Calculated properties

* gaseous Cu(dmap)2, name: bis(1-dimethylamino-2-propoxo)copper: ωB97M-V//ωB97X-D3(BJ) (remark: not checked against measurements; far from the other functionals) vertical ionization energy 7.20 eV
* gaseous MoHCl4, name: tetrachlorohydridomolybdenum: ωB97M-V//ωB97X-D3(BJ) (remark: not checked against measurements) vertical ionization energy 9.04 eV, adiabatic ionization energy (the cation is rearranged) 8.07 eV, vertical electron affinity 2.98 eV, adiabatic electron affinity 3.69 eV, anion vertical detachment energy 4.10 eV
* gaseous AlH(OiPr), name: hydrido(isopropoxo)aluminium: r2SCAN-D4//ωB97X-D3(BJ) (remark: not checked against measurements) vertical ionization energy 7.70 eV, adiabatic ionization energy 6.83 eV, vertical electron affinity 0.67 eV, adiabatic electron affinity 1.02 eV, anion vertical detachment energy 1.35 eV
* gaseous Pt(CO)4, name: tetracarbonylplatinum: PBE0-D3(BJ)//ωB97X-D3(BJ) (remark: not checked against measurements) vertical ionization energy 9.27 eV, adiabatic electron affinity (the anion is in loosely held pieces) 0.80 eV, anion vertical detachment energy (the anion is in loosely held pieces) 1.57 eV
* gaseous RhI(CO)3, name: tricarbonyliodorhodium: B2GP-PLYP-D3(BJ)//ωB97X-D3(BJ) (remark: not checked against measurements) vertical ionization energy 8.67 eV, adiabatic ionization energy 8.91 eV, adiabatic electron affinity 1.86 eV
* gaseous PdCp(NH2), name: amido(cyclopentadienyl)palladium: ωB97M-V//ωB97X-D3(BJ) (remark: not checked against measurements) vertical ionization energy 7.58 eV, adiabatic ionization energy 7.14 eV, vertical electron affinity 0.97 eV, adiabatic electron affinity (the anion is rearranged) 1.65 eV
* gaseous Ga(NH2)2, name: diamidogallium: ωB97M-V//ωB97X-D3(BJ) (remark: not checked against measurements) vertical ionization energy 7.90 eV, adiabatic ionization energy 6.58 eV, vertical electron affinity 1.01 eV, adiabatic electron affinity 1.47 eV, anion vertical detachment energy 1.81 eV
* gaseous Mo(O)HCl, name: chlorohydridooxomolybdenum: PBE0-D3(BJ)//ωB97X-D3(BJ) (remark: not checked against measurements) vertical ionization energy 9.70 eV, adiabatic ionization energy (the cation is rearranged) 8.41 eV, vertical electron affinity 1.51 eV, adiabatic electron affinity 1.58 eV, anion vertical detachment energy 1.64 eV
* gaseous CH2SiMe3, name: trimethylsilylmethyl radical: PBE0-D3(BJ)//ωB97X-D3(BJ) (remark: not checked against measurements) vertical ionization energy 8.67 eV, adiabatic ionization energy (the cation is rearranged) 6.39 eV, vertical electron affinity 0.40 eV, anion vertical detachment energy 1.00 eV
* gaseous SiCl4, name: silicon tetrachloride: PBE0-D3(BJ)//ωB97X-D3(BJ) vertical ionization energy 11.45 eV, adiabatic ionization energy 11.19 eV
* gaseous TeH, name: tellurium monohydride: B2GP-PLYP-D3(BJ)//ωB97X-D3(BJ) (remark: not checked against measurements) vertical ionization energy 8.99 eV, adiabatic ionization energy 8.98 eV, vertical electron affinity 1.93 eV, anion vertical detachment energy 1.93 eV
* gaseous PCl2(NEtMe), name: dichloro(ethylmethylamino)phosphine: PBE0-D3(BJ)//ωB97X-D3(BJ) (remark: not checked against measurements) vertical ionization energy 9.06 eV, adiabatic electron affinity 0.84 eV, anion vertical detachment energy 3.07 eV
* gaseous InH(NMe3), name: hydrido(trimethylamine)indium: CCSD(T)//ωB97X-D3(BJ) (remark: not checked against measurements) vertical ionization energy 6.97 eV, adiabatic ionization energy 6.73 eV
* gaseous AuCl, name: gold monochloride: B2GP-PLYP-D3(BJ)//ωB97X-D3(BJ) (remark: not checked against measurements; includes a large, rough spin-orbit shift) vertical ionization energy 10.39 eV, adiabatic ionization energy 10.39 eV
* gaseous MgCl(NMe2), name: chloro(dimethylamido)magnesium: CCSD(T)//ωB97X-D3(BJ) (remark: not checked against measurements) vertical ionization energy 7.93 eV, adiabatic ionization energy 7.67 eV, vertical electron affinity 0.15 eV, adiabatic electron affinity 0.78 eV, anion vertical detachment energy 1.48 eV
* gaseous InMe(NMe2), name: (dimethylamido)(methyl)indium: B2GP-PLYP-D3(BJ)//ωB97X-D3(BJ) (remark: not checked against measurements) vertical ionization energy 7.17 eV, adiabatic ionization energy 6.06 eV, vertical electron affinity 1.13 eV, adiabatic electron affinity 1.59 eV, anion vertical detachment energy 1.83 eV
* gaseous ZnBr2, name: zinc dibromide: B2GP-PLYP-D3(BJ)//ωB97X-D3(BJ) vertical ionization energy 10.66 eV
* gaseous SnMe3(tBu), name: (tert-butyl)trimethyltin: ωB97M-V//ωB97X-D3(BJ) (remark: not checked against measurements) vertical ionization energy 8.51 eV, adiabatic ionization energy 7.58 eV
* gaseous TiCpH2, name: (cyclopentadienyl)dihydridotitanium: CCSD(T)//ωB97X-D3(BJ) (remark: not checked against measurements) vertical ionization energy 7.43 eV, adiabatic ionization energy (the cation is rearranged) 6.51 eV, vertical electron affinity 0.61 eV, adiabatic electron affinity 0.84 eV, anion vertical detachment energy 1.01 eV
* gaseous AlEt, name: ethylaluminium: CCSD(T)//ωB97X-D3(BJ) vertical ionization energy 7.66 eV, adiabatic ionization energy 7.57 eV
* gaseous OsI4, name: osmium tetraiodide: B2GP-PLYP-D3(BJ)//ωB97X-D3(BJ) (remark: not checked against measurements) vertical ionization energy 7.67 eV, adiabatic electron affinity 2.83 eV
* gaseous SnCl4(NMe3), name: tetrachloro(trimethylamine)tin: r2SCAN-D4//ωB97X-D3(BJ) (remark: not checked against measurements) vertical ionization energy 9.85 eV, adiabatic ionization energy (the cation is in loosely held pieces) 7.96 eV, vertical electron affinity 0.93 eV, adiabatic electron affinity 2.24 eV, anion vertical detachment energy 3.01 eV
* gaseous PbOF2, name: difluorooxolead: CCSD(T)//ωB97X-D3(BJ) (remark: not checked against measurements) vertical ionization energy 11.37 eV, adiabatic ionization energy 11.05 eV, vertical electron affinity 2.49 eV, adiabatic electron affinity 3.95 eV
* gaseous HNSi, name: iminosilylene: ωB97M-V//ωB97X-D3(BJ) vertical ionization energy 10.35 eV, adiabatic ionization energy 10.04 eV